Calculated properties

orthorhombic CsRbNiI$_{5}$ (Imm2) by DFT-HSE06 -> net magnetization 0.12 μB/atom
cubic CuIn$_{4}$ (Im-3m) by DFT (LDA) -> mean atomic volume 22.8 Å^3/atom
Ti2Bi (I4/mmm) by DFT-PBEsol -> DOS near E$_{F}$ (about ±0.2 eV) 1.226 states/eV per atom
rhombohedral Ca$_{4}$Co$_{3}$Ir$_{3}$Pb$_{2}$ (R-3m), biaxial ε$_{∥}$ = +3%, (0001) plane by DFT-r2SCAN -> lattice parameter along the a axis 5.656 Å, lattice parameter c 26.61 Å, calculated density 8.974 g/cm3, avg. NN distance r$_{NN}$ 2.849 Å, smallest first-neighbour distance of calcium 3.009 Å, maximum first-shell bond length around calcium 3.624 Å
Hf3GeSn2 (P3m1) by MACE-MPA-0 (machine-learned potential) -> lowest q = 0 optical phonon frequency ν$_{opt}$ (minus sign if imaginary) -28.27 cm⁻¹
monoclinic AgGaSeSO$_{8}$ (C2/m), C2/m atomic arrangement with 100% mixed pairs by SCAN+rVV10 -> ΔE relative to the Cm configuration -1.658 meV per atom
RuAg2Cu3 (P3m1) by PBEsol+DMFT -> largest long-lived d-shell local moment in the paramagnetic state 0.431 Bohr magnetons, highest instantaneous on-site magnetic moment of the d electrons 1.581 Bohr magnetons, ratio of the quasiparticle effective mass to the band mass 1.321
CoRuNi4Zn2C2 (I4/mmm) by rMS-RPBEl -> heat of formation 0.01 eV atom⁻¹
tetragonal Ca$_{3}$NbAu$_{4}$ (P4/mmm) by PET-MAD-S 1.6 (machine-learned potential) -> elastic stiffness constant C$_{44}$ 30.01 GPa, VRH Poisson's ratio 0.364
monoclinic Sc$_{2}$Pd$_{4}$ZnIn (C2) by BEEF-vdW -> calculated band gap E$_{g}$ 0.00 eV
rhombohedral FeCoNi$_{5}$ (R3m) by PET-OMat-S (machine-learned potential) (remark: without LO-TO splitting) -> highest phonon wavenumber at q = 0 (without LO–TO splitting) 296 cm⁻¹
orthorhombic Pb$_{2}$MgSe$_{3}$ (Immm), biaxial ε$_{∥}$ = +1%, (001) plane by DFT-r2SCAN -> mean atomic volume 27.0 Å^3/atom